- Ba3SiBr2 (C2/m): r2SCAN+rVV10 V/N 39.0 Å³ per atom
- La6Ge2Bi3Te (C2/m, no. 12): r2SCAN+rVV10 V/N 34.0 Å³ per atom
- CsCeMnO3 (Cmcm): r2SCAN+U V/N 20.4 Å³ per atom
- V4Mn2Ga3C3 (C2/c, no. 15): DFT (r2SCAN) V/N 11.7 Å³ per atom